Calculated properties

[r2SCAN+rVV10] ZnO (wurtzite, [V_O] = 4.17% of O sites, uncompensated), Zn48O46 cell relaxed to zero stress, P reversal in 48 f.u., lowest-energy path obtained with no constraints imposed: volume per cation at the transition state = 23.35 Å3, c/a ratio at the transition state = 1.597, theoretical VBM–CBM gap (at the transition state) = 2.0 eV